Simulation summary

At the r2SCAN+U level, BiMnO(PO₄) (P2₁/c) shows an rms displacement of P along the a axis at 298 K of 0.083 Å, a u_rms(P) along b at 298 K of 0.069 Å, a √⟨u_c²⟩ of P at 298 K of 0.073 Å, an rms displacement of O along the a axis at 298 K of 0.105 Å, a u_rms(O) along b at 298 K of 0.099 Å and a √⟨u_c²⟩ of O at 298 K of 0.102 Å.

According to r²SCAN, Ca₂MgBiN (P4/mmm) has a √⟨u_c²⟩ of Ca at 298 K of 0.098 Å, a r.m.s. amplitude of thermal vibration of Ca transverse to the c-axis at T = 298 K of 0.085 Å, a √⟨u_c²⟩ of Mg at 298 K of 0.078 Å, a r.m.s. amplitude of thermal vibration of Mg transverse to the c-axis at T = 298 K of 0.132 Å, a √⟨u_c²⟩ of Bi at 298 K of 0.076 Å and a r.m.s. amplitude of thermal vibration of Bi transverse to the c-axis at T = 298 K of 0.097 Å.

At the r2SCAN+rVV10 level, Cs₂Sn₃Sb₂S₁₀ (P2₁/c) shows an rms displacement of Cs along the a axis at 298 K of 0.167 Å, a u_rms(Cs) along b at 298 K of 0.176 Å, a √⟨u_c²⟩ of Cs at 298 K of 0.151 Å, an rms displacement of Sn along the a axis at 298 K of 0.134 Å, a u_rms(Sn) along b at 298 K of 0.130 Å and a √⟨u_c²⟩ of Sn at 298 K of 0.127 Å.

According to r2SCAN+U, ZnCoSnO₄ (Imma) has an rms displacement of Zn along the a axis at 298 K of 0.078 Å, a u_rms(Zn) along b at 298 K of 0.074 Å, a √⟨u_c²⟩ of Zn at 298 K of 0.075 Å, an rms displacement of Co along the a axis at 298 K of 0.073 Å, a u_rms(Co) along b at 298 K of 0.070 Å and a √⟨u_c²⟩ of Co at 298 K of 0.070 Å.

According to r²SCAN, NaMg(SO4)F·2H2O (P21/m) has an rms displacement of H along the a axis at 298 K of 0.184 Å, a u_rms(H) along b at 298 K of 0.170 Å, a √⟨u_c²⟩ of H at 298 K of 0.160 Å, an rms displacement of S along the a axis at 298 K of 0.092 Å, a u_rms(S) along b at 298 K of 0.092 Å and a √⟨u_c²⟩ of S at 298 K of 0.083 Å.

According to r²SCAN, MgGaAlO₄ (P4₁22) has a √⟨u_c²⟩ of O at 298 K of 0.063 Å and a r.m.s. amplitude of thermal vibration of O transverse to the c-axis at T = 298 K of 0.062 Å.

At the r2SCAN+rVV10 level, tellurium (R-3) shows a √⟨u_c²⟩ of Te at 298 K of 0.144 Å and a r.m.s. amplitude of thermal vibration of Te transverse to the c-axis at T = 298 K of 0.130 Å.

At the r2SCAN+U level, YCo3O6 (C2/m) shows an rms displacement of Y along the a axis at 298 K of 0.074 Å, a u_rms(Y) along b at 298 K of 0.074 Å, a √⟨u_c²⟩ of Y at 298 K of 0.056 Å, an rms displacement of Co along the a axis at 298 K of 0.047 Å, a u_rms(Co) along b at 298 K of 0.047 Å and a √⟨u_c²⟩ of Co at 298 K of 0.055 Å.

According to r²SCAN, SrMg₂F₆ (P-31m) has a √⟨u_c²⟩ of Sr at 298 K of 0.080 Å, a r.m.s. amplitude of thermal vibration of Sr transverse to the c-axis at T = 298 K of 0.100 Å, a √⟨u_c²⟩ of Mg at 298 K of 0.101 Å, a r.m.s. amplitude of thermal vibration of Mg transverse to the c-axis at T = 298 K of 0.086 Å, a √⟨u_c²⟩ of F at 298 K of 0.121 Å and a r.m.s. amplitude of thermal vibration of F transverse to the c-axis at T = 298 K of 0.113 Å.

According to r²SCAN, ErMoO₄F (P2₁/c) has an rms displacement of Er along the a axis at 298 K of 0.073 Å, a u_rms(Er) along b at 298 K of 0.076 Å, a √⟨u_c²⟩ of Er at 298 K of 0.067 Å, an rms displacement of Mo along the a axis at 298 K of 0.076 Å, a u_rms(Mo) along b at 298 K of 0.068 Å and a √⟨u_c²⟩ of Mo at 298 K of 0.073 Å.

According to r²SCAN, Nb₄B₃C₂ (Cmcm) has an rms displacement of Nb along the a axis at 298 K of 0.050 Å, a u_rms(Nb) along b at 298 K of 0.048 Å, a √⟨u_c²⟩ of Nb at 298 K of 0.049 Å, an rms displacement of B along the a axis at 298 K of 0.060 Å, a u_rms(B) along b at 298 K of 0.063 Å and a √⟨u_c²⟩ of B at 298 K of 0.057 Å.

According to r²SCAN, CaAu2 (Imma) has an rms displacement of Ca along the a axis at 298 K of 0.132 Å, a u_rms(Ca) along b at 298 K of 0.104 Å, a √⟨u_c²⟩ of Ca at 298 K of 0.139 Å, an rms displacement of Au along the a axis at 298 K of 0.133 Å, a u_rms(Au) along b at 298 K of 0.141 Å and a √⟨u_c²⟩ of Au at 298 K of 0.136 Å.